DFT results

Within DFT-PBEsol, BaTcO3 (Pm-3m) is found to have a maximum local magnetic moment of 1.11 μB, a J_s of 0.00 T and an E(lowest non-FM order) − E(FM) of -138 meV per magnetic atom.
Within r2SCAN+U, Ni3O4 (Cmmm) is found to have a K_0 of 165 GPa.
Within DFT-r2SCAN, Cu2WO6 (Pc) is found to have a theoretical smallest direct band-gap energy E_g,dir of 0.33 eV.
ScMn2GaGe (I4mm) was studied in DFT-r2SCAN, where its K_0 equals 85 GPa.
Within r2SCAN+U, YCrO4 (I41/amd) is found to have a maximum local magnetic moment of 0.80 μB, a J_s of 0.15 T and an E(lowest non-FM order) − E(FM) of 5 meV per magnetic atom.
Within DFT-PBEsol, CoCuBe (P4/mmm) (remark: the magnetic order is undecided) is found to have a maximum local magnetic moment of 0.37 μB, a J_s of 0.15 T, an absolute spin polarisation at the Fermi level of 50 % and an E(lowest non-FM order) − E(FM) of 0.0 meV per magnetic atom.
La2HfO4 (R3m) was studied in DFT-r2SCAN, where its ΔH_f equals -3.41 eV per atom.
Within DFT-r2SCAN, the (10-11) surface plane of V3Mn3RuGa (R-3m) is found to have a surface energy per unit area of 2.02 J/m2.
VNiC (P-3) was studied in DFT-r2SCAN (remark: the magnetic order is undecided), where its maximum local magnetic moment equals 0.86 μB, its J_s equals 0.24 T, its absolute spin polarisation at the Fermi level equals 28 % and its E(lowest non-FM order) − E(FM) equals 0.0 meV per magnetic atom.
Within DFT-r2SCAN, NiSi2O6 (P42/mnm) is found to have a mass density of 4.82 g/cc, a ΔE vs. competing phases of 134 meV/atom and a cohesive energy E_c of 5.63 eV per atom.
DyMn4Si2 (P42/mnm) was studied in DFT-r2SCAN, where its mass density equals 6.53 g/cc, its ΔE vs. competing phases equals -29 meV/atom and its density of states at the Fermi energy equals 0.49 per eV per atom.
Within DFT-r2SCAN, GaTiN (Pmmn) is found to have a mass density of 5.83 g/cc, a ΔE vs. competing phases of 54 meV/atom, a cohesive energy E_c of 5.35 eV per atom and a density of states at the Fermi energy of 0.39 per eV per atom.
Fe3MoO6 (R-3) was studied in DFT-HSE06, where its ΔH_f equals -1.69 eV per atom.
The (20-1) surface plane of Sc3Hf4N8 (C2/m) was studied in DFT-r2SCAN, where its surface energy per unit area equals 1.43 J/m2.
ordered Sn0.8Si0.2 (P3) was studied in DFT-r2SCAN, where its mass density equals 5.24 g/cc, its ΔE vs. competing phases equals 71 meV/atom, its cohesive energy E_c equals 3.47 eV per atom and its density of states at the Fermi energy equals 0.05 per eV per atom.
Fe3Si4 (R-3m) was studied in the learned potential PET-OMATPES, at its own relaxed structure and not DFT's, where its volume V after geometry optimisation with a machine-learned force field equals 11.14 Å^3/atom, its formation energy from a machine learning potential at its own optimized geometries equals -0.190 eV per atom and its ΔE_MLIP vs. competing phases (all phases MLIP-relaxed) equals 78 meV/atom.